DFT results

Within DD-RSH-CAM, a strontium dopant on an aluminum site in luzonite Ga<sub>3</sub>AlAs<sub>4</sub> (P-43m) (an ordered alloy) is found to have a nearest-neighbour Sr–As distance, charge state +1 of 2.84 Å, a magnitude of the Sr displacement from its lattice site for defect charge +1 of 0.82 Å, a nearest-neighbour Sr–As distance, charge state 0 of 2.81 Å, a magnitude of the Sr displacement from its lattice site for defect charge 0 of 0.68 Å, a nearest-neighbour Sr–As distance, charge state -1 of 2.83 Å and a magnitude of the Sr displacement from its lattice site for defect charge -1 of 0.13 Å.

Within PBEsol, a BaTiO<sub>3</sub>–BaZrO<sub>3</sub> perovskite superlattice with (111) orientation (3 and 1 cation planes in turn, stress-free, space group P1, pseudocubic axes a ≤ b ≤ c) (remark: not checked against measurements; functionals give different space groups; the cell is polar, so this may be a frozen ferroelectric's response) is found to have a polarization estimated from nominal ionic charges of 14.7 μC/cm2.

the aqueous cleavage of the Si-N bond of SiF3-NHCH3 (a cluster model of SiCN) by OH⁻ (3 further explicit waters, etchant at 1 mol/L, associative path) was studied in ωB97M-V/SMD//B3LYP-D4 (remark: this method missed its lab check), where its fourth transition-state free energy with respect to infinitely separated reactants (silicon–nitrogen bond cleavage, 25 °C) equals -58.7 kJ mol⁻¹ and its relative Gibbs energy of the post-reaction complex (25 °C, separated reactants as zero) equals -109.3 kJ mol⁻¹.

Within ωB97M-V/SMD//B3LYP-D4, the third transition state in the aqueous cleavage of the Si-H bond of Si(SiH3)3-H (a cluster model of silicon) by OH⁻ (2 further explicit waters, etchant at 1 mol/L, associative path; at this point: H transfer) is found to have an IAO charge on the central Si atom of 0.55 e and a q<sub>IAO</sub>(leaving H) of -0.42 e.